Simulation summary

crystal, method, breaking Si-F bond distance at the TS [Å], "imaginary frequency of the transition state (magnitude, rigid slab) [1/cm]", net adsorbate charge at the transition state from Bader analysis [e], ZPE(TS) − ZPE(reactant state) [eV]
bond scission of adsorbed SiFCH3 that gives SiCH3* and F* on platinum (111), rev-vdW-DF2, 2.71, 72, 0.95, -0.03